First-principles data

compound	space group	method	density [g/cm³]	mean distance to the nearest neighbour [Å]	lattice constant a [Å]	lattice constant c [Å]	mean distance from the V site to its 4 nearest neighbours [Å]
rhombohedral Li$_{3}$VSSe$_{3}$	R3m	PBEsol	2.562	2.295	8.429	10.77	2.244